SOGGA predicts that WZnAl₂ intermetallic in I4̄m2 ((001) plane strained biaxially by -1%) has an electronic DOS in a window of about ±0.2 eV centered on the Fermi energy of 0.142 states/eV per atom, an elastic strain energy of 3.643 meV per atom and a half-trace of the in-plane stress tensor (compression negative) of -4.008 GPa.
PBEsol gives the barium vanadium oxide Ba₃V₂O₈ in R3̄m (-1.5% biaxial strain parallel to (0001), zero out-of-plane strain) a frequency of the lowest Γ-point optical mode (negative values denote imaginary frequencies) of 37.49 1/cm, a mean high-frequency relative permittivity of 4.108, a zero-frequency electronic refractive index (directional average) of 2.027 and a linear birefringence (e-ray index minus o-ray index) of 0.012.
LDA predicts that the iron cobalt sulfide FeCoS₂ in P4̄m2 (remark: without LO-TO splitting) has a highest phonon wavenumber at q = 0 (without LO–TO splitting) of 440 1/cm.
PBEsol predicts that ordered Si₀.₂₅Ge₀.₇₅O₂ in P4̄ ((001) plane strained biaxially by +2.4%) has a frequency of the lowest Γ-point optical mode (negative values denote imaginary frequencies) of 36.02 1/cm.